DFT results

Task: estimate the PBE0-D3(BJ) on r²SCAN+rVV10 geometries result for the reaction B-O + H2S → B-SH + H-O of one molecule with one B-O bond in BPSG oxide with atomic ratios B/Si = 3/14 and P/Si = 2/14 (simulation cell Si28B6P4O75) (at a representative 1.35 Å B–O bond, attacked B coordinated by 3 O, leaving O by 1 B and 1 Si, B–O–Si angle 142°) (remark: the glass is a bond-switching model).
Answer: calculated Γ-point band gap of the cell before the molecule is introduced 7.81 eV, calculated Γ-point band gap of the supercell in the pre-reaction complex 6.48 eV, calculated band gap Eg at Γ for the transition structure 7.22 eV and calculated Eg (supercell, Γ, product state) 6.73 eV